{"compound": "BaSrFe4P3Br3", "space_group": "No. 38", "method": "LDA", "remark": "doubtful: it includes the strain energy of another functional's geometry", "mixing energy relative to Ba2Fe4P3Br3 and Sr2Fe4P3Br3 in the Amm2 structure [meV per atom]": -15.54}